Calculated properties

| Compound | Space group | Case | Theory | Remark | Result |
|---|---|---|---|---|---|
| a-InGaZnO<sub>4</sub> | - | O atom (bonded to 2 Ga and 1 Zn; 3.98 Å from the defect) at an O vacancy holding one H (charge -1; as H on metal; the missing O was bonded to 2 In and 2 Zn; nearest metals Zn at 1.8 Å, Zn at 2.0 Å, In at 2.1 Å, In at 2.6 Å and Zn at 3.8 Å) | r²SCAN | such values missed their lab check; a learned potential made the glass; it may ionize in a larger cell; metals trap two of the electrons, and in HSE06 such forms are almost never as stable as charge +1 | ¹⁷O quadrupolar coupling constant C_Q 5.36 MHz; η<sub>Q</sub> 0.61 |
| a-In<sub>2</sub>O<sub>3</sub> | - | In atom (bonded to 5 O; 2.56 Å from the defect) at interstitial H (charge -1; as a hydroxyl; nearest metals In at 2.6 Å, In at 2.7 Å, In at 2.7 Å, In at 2.9 Å and In at 3.5 Å) | HSE06 on r²SCAN geometries | such values missed their lab check, which had only other elements; a learned potential made the glass; it may ionize in a larger cell; metals trap two of the electrons, and in HSE06 such forms are almost never as stable as charge +1; includes a lasting rearrangement of the glass | ¹¹⁵In quadrupolar coupling constant C_Q 384 MHz |
| GaN(0001) with F:Ga(top) = 3:4 | - | top Ga atom (originally bonded to 3 N and 3 F) carrying 3 Me2amd (the surface has 3 F fewer; Me2amd = N,N'-dimethylacetamidinate), 1.40 nm² surface cell | r²SCAN+rVV10 | a state may be metastable; the polar slab has an unscreened field | Bader partial charge on the gallium atom 1.87 e; total ligand charge by Bader partitioning -1.44 e; outward movement of the Ga atom 3.41 angstrom; shortest Ga-surface bond distance, d<sub>min</sub> 1.93 angstrom; N<sub>b</sub>(Ga–surface), remaining 1 |
| hydrogen abstraction by the Si-terminated CoSi<sub>2</sub>(111) surface (SiH<sub>3</sub>N(C(CH<sub>3</sub>)(NCH(CH<sub>3</sub>)<sub>2</sub>))(CH(CH<sub>3</sub>)<sub>2</sub>)* → SiH<sub>2</sub>N(C(CH<sub>3</sub>)(NCH(CH<sub>3</sub>)<sub>2</sub>))(CH(CH<sub>3</sub>)<sub>2</sub>)* + H*) | - | - | optB88-vdW//rev-vdW-DF2 | the same calculation in rev-vdW-DF2 missed its lab check; a lower, chelated state may have been missed | energy barrier for the surface reaction from the adsorbed initial state 0.59 eV |
| 4H-CSi | P6<sub>3</sub>mc | Mg–Ti defect pair (Mg<sub>Si</sub>–Ti<sub>Si</sub>), 4H polytype, charge -1, C1 symmetry, local vibrational mode: the 4th highest of 4, mostly of atoms other than the defect's Mg, in a phonon gap | r²SCAN | its lab check passed, but had no case like this | Δω<sub>harm</sub> (²⁴Mg → ²⁶Mg at the defect Mg) -0.6 cm-1 |
| tantalum-doped anatase TiO<sub>2</sub> (I41/amd), 1.56% Ti-site substitution, 4.6×10²⁰ cm⁻³ | - | neutral dopants in a periodic supercell, undoped r2SCAN lattice parameters, without SOC | TASK on r²SCAN geometries | not checked against measurements | Fermi level relative to the conduction band minimum in the rigid-band model of the undoped host with the same number of electrons 0.202 eV; rigid-band density of states at the Fermi level of the undoped host at the same electron concentration 3.8e+21 per eV per cm³ |
| adsorbed Al(CH<sub>3</sub>)<sub>2</sub> on the Al/Sc-terminated (111) surface of Al<sub>3</sub>Sc at a cyclopentadienyl precoverage of 3.0 nm⁻² | - | surface cell area 2.03 nm² | RPBE//rev-vdW-DF2 | the same calculation in rev-vdW-DF2 missed its lab check on clean surfaces; the surface itself rearranges; may include a further rebuilding of the surface | formation energy, ΔE<sub>form</sub>, using solid Al, CH<sub>4</sub> gas and H<sub>2</sub> gas as references 1.58 eV |
| homogeneous gas reaction in which Rh(CH<sub>2</sub>CHCH<sub>2</sub>)(CO) oxidatively adds HBr to afford RhH(CH<sub>2</sub>CHCH<sub>2</sub>)Br(CO) | - | - | ωB97X-D3(BJ) | - | Hirshfeld atomic charge q(Rh) in the product 0.33 e |
| InN (0001) face covered with adsorbed hydrogen | - | reaction N2H4(g) + H* → N2H3* + H2(g) (exchange with a surface group; the molecule's H atom bonds to the surface group's H atom, and the rest of the molecule stays on the surface) at a surface In atom, 0.75 ML H coverage, 1.30 nm² surface cell | transition-state theory on RPBE//r²SCAN+rVV10 | not checked against measurements; other bonds change too | common logarithm of the rate constant in s⁻¹ for the adsorbed reactant to cross the barrier at 400 °C 7.9; common logarithm of the rate constant in s⁻¹ for the adsorbed reactant to cross the barrier at 550 °C 8.9; common logarithm of the rate constant in s⁻¹ for the adsorbed reactant to cross the barrier at 700 °C 9.6 |
| α-quartz SiO<sub>2</sub>(0001) with 9.7 geminal silanols per nm² after 9.7 OH per nm² were exchanged for F | - | one impact of a neutral 50 eV Ar atom, normal incidence, b(F) = 1.19 Å and b(Si) = 1.39 Å, with F 1.3 Å above the top and Si at it, T<sub>s</sub> = 0 K, depth counted from the highest atom of the host, positive below | r²SCAN molecular dynamics | one trajectory, not a mean | depth z of the projectile 28.3 fs into the simulation -0.54 angstrom; depth z of the projectile 34.3 fs into the simulation 0.02 angstrom; depth z of the projectile 39 fs into the simulation 0.32 angstrom; depth z of the projectile 81.8 fs into the simulation 0.31 angstrom; depth z of the projectile 204.6 fs into the simulation 0.63 angstrom; depth z of the projectile 322.2 fs into the simulation -1.48 angstrom |
| amorphous In-Zn oxide (In:Zn = 1:2) | - | O atom (bonded to 1 In and 3 Zn at 1.99 to 2.19 Å), defect-free, quenched sample 7 | r²SCAN | such values missed their lab check; a learned potential made the glass | ¹⁷O quadrupolar coupling constant C_Q 1.50 MHz; η<sub>Q</sub> 0.67 |
| α-Al<sub>2</sub>O<sub>3</sub> | - | Ga–Y defect pair (Ga<sub>Al</sub>–Y<sub>Al</sub>), lowest-energy configuration for each charge state | DD-r²SCAN | the supercell may bias an open shell's anisotropy; not checked against measurements | lowest diagonal component of the elastic dipole tensor in its principal axes, for charge state +1 and a Fermi level at the valence band edge (positive if it swells the crystal) 26.8 eV; elastic dipole P<sub>mid</sub> (intermediate eigenvalue, positive for outward expansion of the crystal), charge +1, E<sub>F</sub> = VBM 28.0 eV; maximum eigenvalue of the elastic dipole tensor P<sub>ij</sub> for q = +1 and E<sub>F</sub> = E<sub>VBM</sub> (positive = expansive) 32.7 eV |
| amorphous In-Zn oxide (In:Zn = 1:3) | - | O atom (bonded to 1 In and 3 Zn; 2.73 Å from the defect) at interstitial H (charge +1; as a hydroxyl; nearest metals Zn at 2.4 Å, Zn at 2.4 Å, Zn at 2.6 Å, In at 2.6 Å and In at 2.9 Å) | HSE06 on r²SCAN geometries | such values missed their lab check; a learned potential made the glass | ¹⁷O quadrupolar coupling constant C_Q 1.24 MHz |
| ordered In<sub>0.25</sub>Al<sub>0.75</sub>P | P-43m | Fe in an interstitial position (Fe<sub>i</sub>), alloy with an ordered atomic arrangement | HSE | - | nearest-neighbor Fe-P distance (charge state +2) 2.34 angstrom; nearest-neighbor Fe-P distance (charge state +1) 2.30 angstrom; nearest-neighbor Fe-P distance (charge state 0) 2.31 angstrom |
| NTi | Fm-3m | Cd in an interstitial position (Cd<sub>i</sub>) | r²SCAN | not checked against measurements; it pushes an atom of Ti off its site | dissolution energy of Cd, referenced to bulk Cd 14.32 eV |
| reaction of Si(SiH<sub>3</sub>)<sub>3</sub>-SiH<sub>3</sub> with H<sub>2</sub>O<sub>2</sub>/HCl in water (Si-Si bond oxidation, silicon cluster model) | - | microsolvated by 3 additional waters, 1 M etchant with its components preassociated, oxidation in a single step | LC-ωPBE-D3(BJ)/SMD//B3LYP-D4 | this method missed its lab check | Δ‡G at 25 °C (greatest increase from the reactants or any preceding local minimum) 144.7 kJ/mol; log₁₀(k<sub>TST</sub>/s⁻¹) per bond (25 °C, [preassociated etchant] = 1 M) -12.6 |
| SiH<sub>3</sub>CH<sub>3</sub>* → SiH<sub>2</sub>CH<sub>3</sub>* + H* on Ni/Si-terminated NiSi(111) with 8.6 preadsorbed CO per nm² | - | surface cell area 1.16 nm² | rev-vdW-DF2 | the surface itself rearranges | silicon-hydrogen distance in the activated complex (bond being broken) 1.91 angstrom; abs(ν<sub>imag</sub>) at the TS, rigid slab 170 cm-1; Bader charge on the adsorbate in the transition state (net) -0.24 e; zero-point energy correction to the forward activation energy -0.07 eV |
| Si0.5Ge0.5(100), with OH on each dimer's Si and H on its Ge, on alternate sides of the row | - | Si atom (in H2ISi; bonded to 2 H and I, and to Ge of the surface) of reacted SiH2I2 (split into H2ISi (on Ge) and I (on Si)), coverage 0.82 per nm² | PBEsol ΔSCF on r²SCAN+rVV10 geometries | its lab check passed, but had no case like this; one random arrangement of the alloy; other products may be lower | Si 2p3/2 core ionization energy (relative to the vacuum level of the surface with no adsorbate, calibrated using one experimental peak) 105.19 eV; Si 2p3/2 core-level shift with respect to the substrate line 1.43 eV |
| IrTa | Pmma | - | r²SCAN + SOC | not checked against measurements; the phonons aren't converged; the lattice has imaginary phonons at 295 K in one or more functionals | ρ₀λ product along a (constant mean free path approximation) 14.6 ×10⁻¹⁶ Ω m²; ρ₀λ product along b (constant mean free path approximation) 6.46 ×10⁻¹⁶ Ω m²; product of bulk resistivity and electron mean free path for current along c, with constant mean free path 10.6 ×10⁻¹⁶ Ω m²; product of bulk resistivity and electron mean free path, averaged over current directions, with constant mean free path 9.44 ×10⁻¹⁶ Ω m² |
| SiC (polytype 3C, space group F-43m, dopant Mg, Si-site dopant occupancy 3.12%, concentration 1.5×10²¹ cm⁻³) | - | neutral dopants in a periodic supercell, undoped r2SCAN lattice parameters, without SOC | LAK on r²SCAN geometries | not checked against measurements; its carriers are neither clearly free nor bound | host-core-aligned shift of the conduction band minimum (CBM) with doping 0.099 eV; fraction of spectral weight preserved at the conduction band edge 98 %; fraction of the conduction band edge state on magnesium 0.8 %; conduction band edge spin splitting (minority minus majority) -0.004 eV |
| excess Ir atom in non-crystalline MgAl<sub>2</sub>O<sub>4</sub> | - | total charge +3, E<sub>F</sub> halfway between the band edges, sample mean over cells with the metal at each cell's lowest-energy site | r²SCAN | not checked against measurements; a learned potential made the glass | heat of solution relative to bulk Ir 6.16 eV; solution energy relative to a free iridium atom -0.94 eV |
| amorphous Al2O3 on β-Ga2O3(-201) | - | O atom (bonded to 2 Al at 1.80 to 1.83 Å and 1 Ga at 1.95 Å; 2.6 Å from the defect's centre; 1.2 Å into the amorphous Al2O3 from the interface) at an O vacancy (charge 0; 0.8 Å into the β-Ga2O3 from the interface) in a stack | r²SCAN ΔSCF on HSE06 geometries | atoms' shifts narrowly missed their lab check; one small model of the interface; the glass has partly ordered | O 1s CLS vs. the same atom with the defect absent 0.27 eV |
| N<sub>3</sub>Ta<sub>4</sub> | I4/mmm | interstitial W diffusion, defect rock salt, vacancies ordered | RPBE on r²SCAN geometries | not checked against measurements | in-plane migration barrier, (001) plane 2.24 eV; activation energy for migration in three dimensions 2.46 eV; transition-state solution energy of W, highest saddle, vs. elemental bulk W 10.97 eV |
| amorphous mixed oxide of indium, gallium and zinc in the atomic proportions 5:1:6 | - | Zn atom (bonded to 4 O at 1.92 to 2.03 Å) (the lower in coupling of 2 such), defect-free, melt-quenched sample 6 | r²SCAN | such values missed their lab check; a learned potential made the glass | C_Q(⁶⁷Zn) -20.3 MHz; η<sub>Q</sub> 0.89 |
| clean Ta(110) | - | surface Ta atom (bonded to 10 Ta, and to Si of the adsorbate; level with the adsorbate-free surface's top heavy atom) beside reacted SiHMe3 (split into C3H9Si (on Ta) and H (on Ta)), adsorption density 0.81 nm⁻² | r²SCAN+rVV10 | other products may be lower | shortest Ta-Ta bond distance 2.78 angstrom; max. Ta-Ta bond distance 3.30 angstrom; Ta(surface)-Si(adsorbate) bond distance 2.75 angstrom |
| AsGa | F-43m | Cu interstitial at the As core of the perfect 60° dislocation, Burgers vector 1/2⟨110⟩, line along ⟨110⟩, glide plane (111), core structure: glide set, with a 5/7 ring and a single period, one defect per 16.0 Å of line | r²SCAN | - | nearest-neighbor distance of Cu in bulk, q = +1 2.50 angstrom; Löwdin charge of Cu in the bulk, charge state +1 0.84 e |
| amorphous InGaO_x (In/Ga = 2/1) | - | In atom (bonded to 6 O; 3.61 Å from the defect) at an O vacancy (charge +2; the missing O was bonded to 4 In; nearest metals In at 1.8 Å, In at 2.3 Å, In at 2.5 Å, In at 2.8 Å and Ga at 3.5 Å) | HSE06 on r²SCAN geometries | such values missed their lab check, which had only other elements; a learned potential made the glass; includes a lasting rearrangement of the glass | ¹¹⁵In quadrupolar coupling constant C_Q -136 MHz |
| lone Cu adatom at a square-microfaceted A step on Ag(111) | - | - | GGA-PBEsol | the same calculation in r2SCAN+rVV10 missed its lab check on metal adatoms | adatom binding energy at the foot of the step, relative to the free atom (negative if bound) -3.371 eV |
| B_Si defect near the interface of a HfO<sub>2</sub>/SiO<sub>2</sub> stack on Si-strained Si<sub>0.75</sub>Ge<sub>0.25</sub>(001) | - | Si<sub>0.75</sub>Ge<sub>0.25</sub> side, 7.3 Å from interface 1, i.e. the upper (001) face of Si<sub>0.75</sub>Ge<sub>0.25</sub> meeting SiO<sub>2</sub> | TASK | one site in one model; shallow levels aren't counted | stable charge state for E<sub>F</sub> from E<sub>V</sub> to E<sub>C</sub> in Si<sub>0.75</sub>Ge<sub>0.25</sub> -1 e |
| Ir(cod)(Cp)* + O* → Ir(cyclo[CCH<sub>2</sub>CH<sub>2</sub>CHCHCH<sub>2</sub>CH<sub>2</sub>CH])(Cp)* + OH* on Ir(211) | - | cod: 1,5-cyclooctadiene | harmonic transition-state theory on rev-vdW-DF2 | this method missed its lab check on barriers; the barrier may be far too high, as the path may not begin at the reactant's lowest pose | log10 of the site-normalized backward rate constant in s⁻¹ at unit coverages, 300 °C -16.7 |
| gas-phase dissociation InMe2(OAc) → InMe2 + OAc | - | - | CCSD(T)//ωB97X-D3(BJ) | not checked against measurements | 0 K bond dissociation energy 4.71 eV |
| cubic BN | - | B-site Mn (Mn<sub>B</sub>), charge 0, spin 2, about D2d symmetry, nucleus: N with 4 B at 1.54 to 1.57 Å, 3.99 Å from the atom with the most spin, mean of 4 alike | DD-PBE0 on HSE06 geometries | the ground state is unsure | a<sub>iso</sub>(¹⁴N) 1.08 MHz; dipolar hyperfine coupling T of ¹⁴N (A∥ = A<sub>iso</sub> + 2T) 0.19 MHz; C<sub>Q</sub>(¹⁴N) -0.46 MHz; atomic spin population (Voronoi partitioning) 0.009 electrons |